Computed values

We ran DFT-PBE on orthorhombic MgZn2O3 in Cmc2_1 (-3% biaxial strain parallel to (001)) and found that its longest Mg–X distance (X = first-shell neighbor) is 1.981 Å and its relative change in the (001) interplanar spacing is 2.727 %.